DFT results

Within r²SCAN, a complex of zinc-site aluminum and zinc-site copper (Al_Zn–Cu_Zn) in zinc monoxide (charge state 0) is found to have a Bader charge on a single Zn atom at 2.8 Å from the defect centre of 1.28 e, a partial charge q from Bader analysis of one O atom 3.4 Å away from the defect center, the lower in signed value of 2 types there of -1.44 e, a Bader charge of one O atom 3.4 Å from the defect center (higher value of the 2 types at that distance) of -1.24 e, a Bader charge on a single Zn atom at 3.5 Å from the defect centre of 1.27 e, a Bader charge on a single Zn atom at 4.0 Å from the defect centre of 1.26 e and a Bader charge on a single Zn atom at 4.1 Å from the defect centre of 1.27 e.